First-principles data

Calculations on PtPdSi<sub>2</sub> (Pmn2<sub>1</sub>) with PET-MAD-S 1.6 (machine-learned potential) yield a mean atomic volume of 14.9 Å³/atom.